Computed values

TPSS run on WSeTe [P63mc] (remark: doubtful: it includes the strain energy of another functional's geometry) finished: formation energy = -0.27 eV per atom